Computed values

| compound | symmetry | case | functional | remark | result |
|---|---|---|---|---|---|
| reaction 3 Al(CH3CH(CH2)CH3)3(g) + Ti(N(CH3)2)3Cp(g) → Al3Ti(s) + 9 CH3C(CH2)CH3(g) + 3 CH3NCH2(g) + 5/2 C2H4(g) + 7/2 H2(g) | - | - | ωB97M(2) with measured sublimation enthalpies and rev-vdW-DF2's formation energy of the solid | the same calculation in ωB97M-V missed its lab check | reaction enthalpy at 298 K 9.95 eV |
| SiH2I2 adsorbate on Cu(111) | - | - | r2SCAN+rVV10//rev-vdW-DF2 | the same calculation in rev-vdW-DF2 missed its lab check on binding energies; an adsorbate has partly split; some starts fell apart, so it may be short-lived | harmonic free energy of adsorption at 10 Pa (200 °C) -1.39 eV; harmonic free energy of adsorption at 10 Pa (300 °C) -1.14 eV; harmonic free energy of adsorption at 10 Pa (400 °C) -0.90 eV |
| non-crystalline SiO2 with 4.1 surface OH groups per square nanometer | - | MoO2Br2 adsorbed, 1.45 nm² cell | transition-state theory on HSE06-D3(BJ)//r2SCAN+rVV10 | not checked against measurements; one patch of a glass that a learned potential made; the slab has a lower form | Arrhenius activation energy of molecular desorption (250 °C) 1.04 eV; log10 of the rate constant of molecular desorption in s⁻¹ (150 °C) 5.4; log10 of the rate constant of molecular desorption in s⁻¹ (250 °C) 7.8; log10 of the rate constant of molecular desorption in s⁻¹ (350 °C) 9.4; log10 of the rate constant of molecular desorption in s⁻¹ (450 °C) 10.5 |
| IrCl* dissociation to Ir* and Cl* on Ir(111) at a preadsorbed Si coverage of 16.5 nm⁻² | - | 1.03 nm² cell | optB88-vdW//rev-vdW-DF2 | the same calculation in rev-vdW-DF2 missed its lab check on clean surfaces' barriers; the surface itself rearranges; the layer rearranges into a lower form than its reference; an adsorbed state may be short-lived; the layer has a lower arrangement that the search missed; the saddle has no imaginary mode on a rigid slab; counts from the reactant's rearranged layer; the top may be too high, as its layer is in a higher form than the reactant's; the layer is metastable | activation barrier from the adsorbed reactant 0.67 eV |
| gaseous Fe(CO)3 | - | name: tricarbonyliron | CCSD(T)//ωB97X-D3(BJ) | a large triples correction; spin-contaminated | adiabatic ionization energy 7.16 eV |
| monoclinic HfO2(-111) hydroxylated to 2.3 bridged and 2.3 terminal OH groups/nm² | - | surface Hf atom (bonded to 6 O, and to S of the adsorbate; 1.8 Å below the adsorbate-free surface's top heavy atom) beside intact adsorbed EtSH, coverage 0.76 per nm² | PBEsol ΔSCF on r2SCAN+rVV10 geometries | its lab check passed, but had no case like this; its calibration, in a metal, may not carry over; less sure for a transition metal in a compound | core-level Hf 4f7/2 binding energy (from the vacuum level of the adsorbate-free surface, calibrated to one measured line) 21.07 eV |
| the gas-phase dissociation BCl(OEt) → B(OEt) + Cl | - | - | CCSD(T)//ωB97X-D3(BJ) | not checked against measurements | bond dissociation energy at 0 K 3.05 eV |
| Ni adatom (single atom) on defect-free freestanding graphene | - | - | RPBE on r2SCAN+rVV10 geometries | the same calculation in r2SCAN+rVV10 missed its lab check | binding energy (at its deepest site, against the free atom, positive if bound) 0.75 eV; energy relative to the free atom (at the transition state for passing through) 7.16 eV |
| wurtzite aluminum nitride | - | substitutional O impurity at the N site, charge +1, atom: N with 4 Al at 1.87 to 1.91 Å, 3.1 Å from the defect | r2SCAN | - | Bader charge of N (ground state) -2.39 e; change in the Bader charge of N (from the perfect crystal) 0.01 e |
| IGZO | P2/m | O-site vacancy next to a substitutional Sn impurity at the In site, with its cations ordered, on the In site with 6 O neighbours at a mean 2.19 Å and the O site with 1 Ga + 3 In neighbours at a mean 2.15 Å, net spin 0 μB at charge +3 and 1 μB at charge +2, in a metastable form at charge +2 | DD-r2SCAN | one charge is never the lowest (negative U); the pair isn't bound at some charges; one vibration describes it poorly; such barriers missed their lab check, and real ones can be far lower | classical capture barrier from the configuration-coordinate curves (hole capture at charge +2) 1.33 eV |
| the reaction CH2CHCH2* → CH2CCH2* + H* on Si-terminated MnP-type RhSi(011) (axes b < a < c) | - | - | harmonic transition-state theory on optB88-vdW//rev-vdW-DF2 | the same calculation in rev-vdW-DF2 missed its lab check on barriers | log10 of the forward rate constant in s⁻¹ (200 °C) -0.5; log10 of the forward rate constant in s⁻¹ (300 °C) 1.8; log10 of the forward rate constant in s⁻¹ (400 °C) 3.4; log10 of the backward rate constant in s⁻¹ (300 °C, per site at unit coverages) 5.4 |
| amorphous Ga-Zn oxide (Ga:Zn = 1:2) | - | O atom (bonded to 1 Ga and 3 Zn at 1.86 to 2.20 Å), defect-free, quenched sample 2 | HSE06 on r2SCAN geometries | such values missed their lab check; a learned potential made the glass | quadrupole coupling C_Q of ¹⁷O -2.66 MHz |